r²SCAN molecular dynamics run on Si(100)-2×1 fully covered by Cl-Si-Si-Cl dimers, recoil ejection of SiCl from the surface, whole SiCl group kicked along the outward surface normal, 3 Si–Si bonds to the surface, group's Si atom 1.94 Å below the topmost atom, 1.18 nm² cell, 0 K (remark: not checked against measurements) finished: estimated final outward KE of escaped SiCl following a recoil of 9.525 eV = 0.25 eV